{"compound": "BeZn2CdSeTe3", "space_group": "Cm", "method": "HSE06 hybrid DFT", "bulk elastic modulus [GPa]": 50}
{"compound": "K2BaCd2Te4", "space_group": "P-1", "system": "Sb substituting for Cd, 1 in 6", "method": "r2SCAN meta-GGA", "substitution energy E_sub [eV]": 2.02}
{"compound": "ScInS2", "space_group": "P63/mmc", "system": "Te_{S} defect, 1/16 substitution", "method": "HSE06 hybrid DFT", "remark": "doubtful: the cells may differ in a second way, such as a distortion that only some of them made, so their differences needn't come from the stated change", "calculated max. energy gap near EF [eV]": 1.302, "calculated HOMO-LUMO gap [eV]": 1.302}
{"compound": "AuHf", "space_group": "P4/nmm", "system": "neutral O_{i} defect, 32-site supercell", "method": "HSE06 hybrid DFT", "electronic DOS in a window of about ±0.4 eV centered on the Fermi energy [states/eV per atom]": 0.350}
{"compound": "cesium selenite", "space_group": "P-3m1", "method": "SevenNet-l3i5 (machine-learned potential)", "Hill-averaged shear modulus GH [GPa]": 6.79, "polycrystalline Young's modulus (Hill) [GPa]": 18.34, "elastic stiffness coefficient c11 [GPa]": 34.52, "elastic stiffness coefficient c12 [GPa]": 17.94, "elastic stiffness coefficient c13 [GPa]": 14.12, "elastic stiffness coefficient c33 [GPa]": 26.71}
{"compound": "AgCuIn2Bi2", "space_group": "F222", "system": "(110) surface, 9.7 Å film", "method": "DFT-LDA", "vacuum work function [eV]": 4.39}
{"compound": "Al8N4P2SbAs", "space_group": "Pm", "method": "HSE06 hybrid DFT", "calculated energy band gap [eV]": 0.00}
{"compound": "Zr2MoSi6", "space_group": "C222", "method": "DFT-LDA", "calculated energy band gap [eV]": 0.00}
{"compound": "Ti6CN3", "space_group": "P21/m", "method": "DFT (PBEsol)", "θD from elastic constants [K]": 723.2}
{"compound": "(010)-oriented Rh2O3(II)-type indium oxide surface", "system": "5.5-Å-thick slab", "method": "HSE06@PBE", "calculated direct band gap [eV]": 1.972, "observed": "In2O3 (Ia-3): optical gap = 3.75 eV (direct, undoped)"}
{"compound": "RbGaP", "space_group": "C2/m", "method": "r2SCAN+SOC", "formation energy from the elements [eV atom⁻¹]": -0.50}
{"compound": "Ir4Co6NiPtAl4", "space_group": "Fmmm", "method": "MACE-MPA-0 (machine-learned potential)", "formation energy from the elements [eV atom⁻¹]": -0.32}